Calculations on antipolar o-Hf<sub>0.5</sub>Zr<sub>0.5</sub>O<sub>2</sub> (Pbca) with 12.5% Ga cation substitution compensated by 3.12% vacancies on the O sublattice (0% biaxial strain relative to the polar phase's (111) plane, lowest-energy orientation for this phase, one Hf<sub>14</sub>Zr<sub>14</sub>Ga<sub>4</sub>O<sub>62</sub> SQS cell) with DFT-r2SCAN (remark: not checked against measurements) yield a shortest edge of the pseudocubic cell of 5.015 Å, a middle edge of the pseudocubic cell of 5.068 Å and a longest edge of the pseudocubic cell of 5.242 Å.

Calculations on La on Hf's site next to interstitial Cu in monoclinic HfO2 (P21/c) (charge +2) with DFT-r2SCAN yield a Bader charge of Hf (one atom 3.9 Å from the defect's centre) of 2.61 e, a Bader charge of O (one atom 3.9 Å from the defect's centre) of -1.34 e, a Bader charge of O (one atom 4.2 Å from the defect's centre) of -1.35 e, a Bader charge of Hf (one atom 4.2 Å from the defect's centre) of 2.67 e and a Bader charge of O (one atom 5.4 Å from the defect's centre) of -1.34 e.

Calculations on the first intermediate in the aqueous cleavage of the Si-O bond of Si(OH)3-OSi(NH2)3 (a cluster model of silicon oxynitride) by water (helped by H3PO4) (3 further explicit waters, etchant at 1 mol/L, associative path; at this point: adduct) with B3LYP-D4/C-PCM yield a Si-O distance (bond to the leaving group) of 1.778 Å.

With optB88-vdW//rev-vdW-DF2, we obtain for the reaction CH3CH2I* → C2H5* + I* on Ru(0001) precovered with 3.1 Me-amd per nm² (1.59 nm² cell, Me-amd: N,N'-dimethylacetamidinate) (remark: not checked against measurements) a reaction energy (each species adsorbed separately) of -1.26 eV.

Calculations on H interstitial in amorphous In-Ga-Zn-O (In:Ga:Zn = 2:1:2) with HSE06 + transition-state theory with r2SCAN prefactors (remark: a learned potential made the glass; the activation energy is too high, to judge by measurements) yield a standard deviation over samples of the activation energy of the defect's diffusivity (charge +1, 100 to 400 °C) of 0.17 eV.

Calculations on an ordered alloy with B on 1 of 8 Al sites in AlN (P63mc) (wurtzite structure, neutral Al7BN8 cell of symmetry P3m1, in shear on (10-10) along [-12-10], other stresses relaxed) with RPBE (remark: not checked against measurements; the structure may change to another form before the highest stress; earlier instabilities weren't tested; the guest probably rearranges at a first, lower peak) yield an ideal shear strength (a later, higher peak of the true stress) of 14.7 GPa.

With r2SCAN+rVV10, we obtain for the reaction As-Se + NH3 → As-NH2 + H-Se of one molecule with one As-Se bond in As<sub>2</sub>Se<sub>3</sub> (amorphous) (one typical bond, r = 2.42 Å, θ(As–Se–As) = 100°, nearest neighbors of attacked As: 3 Se, of leaving Se: 2 As) (remark: a learned potential made the glass) a zero-point correction to the energy of the molecule beside the bond before it reacts (relative to the free gas and the empty glass) of 0.09 eV, a zero-point correction to the transition-state energy (relative to the free gas and the empty glass) of -0.05 eV and a zero-point correction to the reaction energy (from the free gas and the empty glass) of -0.02 eV.

Calculations on the decomposition of the BH adsorbate to B and H adatoms on iridium (100) with optB88-vdW//rev-vdW-DF2 (remark: not checked against measurements) yield a reaction energy (each species adsorbed separately) of -0.38 eV.

Calculations on Mg on Si's site next to interstitial F in 4H-SiC (P63mc) (4H polytype, charge -1, C1 but nearly Cs symmetry, atom: the defect's F, with 1 C and 1 Mg as neighbours) with DFT-r2SCAN (remark: the structure changed as it relaxed; further local modes may be missing) yield a bond angle C-F-Mg of 152 degrees.

Calculations on an O vacancy with 2 N in place of 2 O beside it near the interface of amorphous Al2O3 on β-Ga2O3(-201) (1.1 Å into the β-Ga2O3 from interface 1) with HISS (remark: one site in one model; the defect moves or rebonds away from this site; includes a wider rearrangement of the stack; a broken-symmetry spin state; not checked against measurements) yield a passivation reaction energy (negative if exothermic) exchanging atoms with N2 molecules and O2 molecules (Fermi level at mid-gap of β-Ga2O3) of 9.28 eV.

With rev-vdW-DF2, we obtain for the band of the Hf-O stretch of O bonded to C and Hf (mixed with the rock of CH3 bonded to C; skeletal bend at CH bonded to two C and O; 2 modes per cell) at the reacting site after the step O-H* + Hf(OiPr)4 → O-Hf(OiPr)3* + iPrOH on α-cristobalite SiO<sub>2</sub>(101) surface with 4.9 single silanol groups per nm² (simulation cell of 1.6 nm²) (remark: not checked against measurements; the product may have lower forms) an infrared intensity (per cell, field normal to the surface) of 1.0 km/mol.

With PBEsol on HSE06 geometries, we obtain for a tantalum interstitial (Ta<sub>i</sub>) in alpha-aluminum oxide (charge 0, spin 1/2, about C1 symmetry, nucleus: Al with 5 O at 1.78 to 2.06 Å, 2.31 Å from the atom with the most spin) (remark: the isotropic part lacks core polarization) an isotropic ²⁷Al hyperfine coupling a of -19.2 MHz and an axial ²⁷Al hyperfine coupling b (A∥ = a + 2b) of 0.84 MHz.

Calculations on an excess oxygen atom in a-W<sub>50</sub>Si<sub>20</sub>N<sub>30</sub> (mean of cells, lowest-energy site at occupancy 0.5, equilibrated with ideal spin-triplet O<sub>2</sub> gas) with RPBE on rescaled r2SCAN geometries (remark: not checked against measurements; a learned potential made the glass) yield a log10 of the gas pressure in bar (25 °C) of -78.0, a log10 of the gas pressure in bar (100 °C) of -60.4 and a log10 of the gas pressure in bar (400 °C) of -29.2.

Calculations on the reaction W-O + NH3 → W-NH2 + H-O of one molecule with one W-O bond in WO<sub>3</sub> (amorphous) (attack on W bonded to 6 O, cleaving one 1.83 Å bond to O that bridges 2 W at 112°, site chosen for low product energy) with PBE0-D3(BJ) on r2SCAN+rVV10 geometries (remark: a learned potential made the glass; its cells are open ones, with large voids) yield a computed gap of the cell at Γ (before the molecule comes) of 4.34 eV and a computed gap of the cell at Γ (with the molecule beside it, before it reacts) of 4.43 eV.

With HSE06 on r2SCAN geometries, we obtain for an O atom (bonded to 1 In, 1 Ga and 1 Zn at 1.81 to 2.12 Å) in a-In–Ga–Zn–O with cation ratio In:Ga:Zn = 1:4:1 (defect-free, melt-quenched sample 7) (remark: such values missed their lab check; a learned potential made the glass) a quadrupole coupling C_Q of ¹⁷O of 4.85 MHz.

With r2SCAN+rVV10, we obtain for Ca,W-codoped polar orthorhombic Hf<sub>0.5</sub>Zr<sub>0.5</sub>O<sub>2</sub> (Pca2₁) with 3.12% Ca and 3.12% W on the cation sites (unstressed, a single quasi-random Hf<sub>15</sub>Zr<sub>15</sub>CaWO<sub>64</sub> supercell, uniform P reversal in which polar and spacer layers trade places) (remark: not checked against measurements) a switching barrier of 50.9 meV per formula unit, an energy of the reversed state relative to the start, with the dopants left in place of 0.3 meV per formula unit and a spontaneous polarization (half the charge switched along c) of 53.0 μC/cm².

Calculations on thermal ALD of RuAl on Al-terminated RuAl(100) from Ru(acac)2(CO)2, then Al(C2H5)3 (doses: 10 Pa for 2 s then 100 Pa for 10 s, with 5 s purges, acac: acetylacetonate) with a mean-field microkinetic model on optB88-vdW//rev-vdW-DF2 (worse than guessing on published processes) (remark: this model missed its lab check; the precursor already loosens a ligand as it lands; the model has no sink for the precursor's carbon, so any that stays limits growth; no growth of RuAl, with solid Al2O3 favoured; that may be false, as this functional puts deposition too far uphill; the co-reactant alone keeps depositing its own metal; not yet steady) yield a net Al growth per cycle (200 °C) of 0.00 atoms/nm² and a net Ru growth per cycle (200 °C) of 0.00 atoms/nm².

With HISS, we obtain for a carbon interstitial (C<sub>i</sub>) in monoclinic zirconium dioxide (total spin moment of 0 μB in the +2 charge state and 1 μB in the +1 charge state) (remark: one charge is never the lowest (negative U); such values missed their lab check) a vertical emission energy if radiative (electron capture at charge +2) of 0.47 eV and a vertical photoionization energy (electron release from charge +1) of 3.62 eV.

With r2SCAN-D4/SMD//B3LYP-D4, we obtain for the aqueous cleavage of the Si-O bond of Si(OH)F2-OH by HF (3 further explicit waters, etchant at 1 mol/L, associative path) (remark: this method missed its lab check; in ωB97M-V/SMD it lies below a neighboring minimum, so is no barrier from that side) a Gibbs energy of the second transition state relative to the separated reactants (H transfer, 25 °C) of 3.1 kJ/mol.

Calculations on a single vanadium adatom supported on monolayer SnS<sub>2</sub> in the 1T phase with r2SCAN+rVV10 (remark: this method missed its lab check on barriers; may depend on the cell and k-mesh; assumes that the spin changes freely along the path) yield a hopping diffusion barrier in the easiest direction of 1.385 eV.

Calculations on an ordered monolayer of the phosphonic acid C6H7O3P (R-PO(OH)2 → RPO3H* + ½ H2, R = phenyl) on clean ZrN(100) (packing density 3.18 molecules/nm², 1 per supercell) with rev-vdW-DF2 yield a mean number of bonds to the surface of 2 per molecule and a mean bond length from the molecule's O to the surface's Zr of 2.21 Å.

Calculations on a substitutional cadmium impurity at the niobium site (CdNb) in rhombohedral lithium niobate (R3c, No. 161) with DFT-r2SCAN yield a distance from the Cd atom to its nearest neighbour, O (charge +3) of 2.12 Å, a displacement of the Cd atom from the lattice site (charge +3) of 0.34 Å, a distance from the Cd atom to its nearest neighbour, O (charge +2) of 2.13 Å, a displacement of the Cd atom from the lattice site (charge +2) of 0.27 Å, a distance from the Cd atom to its nearest neighbour, O (charge +1) of 2.12 Å and a displacement of the Cd atom from the lattice site (charge +1) of 0.27 Å.

Calculations on a W atom (bonded to 5 Cl, and to N of the surface) of intact adsorbed WCl5 on pristine TiN(100) (adsorption density 0.86 nm⁻²) with r2SCAN ΔSCF on r2SCAN+rVV10 geometries (remark: its lab check passed, but had no case like this; its calibration, in a metal, may not carry over; about the mean of a spin-split line; less sure for a transition metal in a compound) yield a core-level W 4f7/2 binding energy (from the Fermi level, calibrated to one measured line) of 32.18 eV.

Calculations on Al on Ti's site next to interstitial H in rutile TiO2 (P42/mnm) (charge +1, spin 1/2, about C1 symmetry, nucleus: O with 2 Ti at 1.86 to 2.06 Å and 1 Al at 1.90 Å, 2.66 Å from the atom with the most spin) with DFT-HSE06 yield an isotropic ¹⁷O hyperfine coupling a of -6.64 MHz, an axial ¹⁷O hyperfine coupling b (A∥ = a + 2b) of -5.19 MHz, a quadrupole coupling eQVzz/h of ¹⁷O of -2.05 MHz, a field-gradient asymmetry η of 0.81, a net spin on the atom (in its Voronoi cell) of 0.029 electrons and a net s spin on the atom (in its PAW sphere) of 0.001 electrons.